First-principles data

CuFeBr2I2 in P1, -2% biaxial strain in the (010) plane
functional: HSE06
calculated band gap: 2.00 eV

MnRh<sub>2</sub>SeO<sub>8</sub> in No. 10, with the lattice vectors of MnRh<sub>2</sub>TeO<sub>8</sub>
functional: PBEsol
calculated band gap: 0.00 eV

Cs2La2TeSe3 in P3m1, +2% biaxial strain in the (11-20) plane
functional: HSE06
calculated band gap: 2.29 eV

Pt<sub>2</sub>AuAl in No. 123
functional: MS1
calculated band gap: 0.00 eV

K<sub>2</sub>SrZn<sub>2</sub>Se<sub>3</sub>S in No. 1, P1 ordered phase, 41% dissimilar pairs
functional: HSE06
calculated band gap: 2.67 eV

AgNiI<sub>4</sub> in No. 5
functional: HSE06
calculated band gap: 0.85 eV

BaSrAg<sub>2</sub>PSb in No. 44
functional: PBEsol
calculated band gap: 0.00 eV

La<sub>3</sub>CuO<sub>6</sub> in No. 10
functional: r²SCAN+rVV10
calculated band gap: 1.03 eV

anti-CdCl2-type cesium monoxide, +1.5% isotropic strain within the (0001) plane
functional: PBE0@PBE
calculated band gap: 2.93 eV
experiment: unstrained Cs2O (R-3m): band gap 2.0 eV

Sr<sub>3</sub>Cu<sub>2</sub>O<sub>5</sub> in No. 65
functional: HSE06
calculated band gap: 0.00 eV

RbNaCdTe<sub>2</sub> in No. 8
functional: DD-RSH-CAM
calculated band gap: 2.40 eV

TiMo<sub>2</sub>S<sub>8</sub> in No. 164, under an applied pressure of 1 GPa
functional: B1WC
calculated band gap: 0.77 eV

Cr3GaN in Cmcm, on the lattice of Ti3GaN
functional: HSE06
calculated band gap: 0.00 eV

C3H3BrN2S3 in P21/m
functional: HSE06+D3(BJ)
calculated band gap: 2.25 eV

PbGeTeO<sub>6</sub> in No. 188
functional: HSE06
calculated band gap: 3.61 eV

K<sub>3</sub>AuSn<sub>4</sub> in No. 59, under an applied pressure of 3 GPa
functional: HSE06
calculated band gap: 0.71 eV